RbPbCl₃ (space group #148) by DFT (PBEsol) → hole effective mass (harmonic mean over directions) 3.523 m_0